Calculations on CuBa$_2$As$_3$ (Fmmm, No. 69) with r2SCAN+rVV10 yield an average Bader volume per Ba atom of 27.2 Å3, an average Bader volume per Cu atom of 18.2 Å3 and an average Bader volume per As atom of 29.6 Å3.
With r²SCAN, we obtain for Sc2HfIr3 (Cmmm) an average Bader volume per Sc atom of 9.5 Å3, an average Bader volume per Hf atom of 12.1 Å3 and an average Bader volume per Ir atom of 23.4 Å3.
Calculations on TiIr3B4 (P63/m) with r²SCAN yield an average Bader volume per Ti atom of 8.9 Å3, an average Bader volume per Ir atom of 16.2 Å3 and an average Bader volume per B atom of 6.6 Å3.
Calculations on Au$_6$Y$_5$La (Cmmm, No. 65) with r²SCAN yield an average Bader volume per La atom of 21.9 Å3, an average Bader volume per Y atom of 15.8 Å3 and an average Bader volume per Au atom of 30.6 Å3.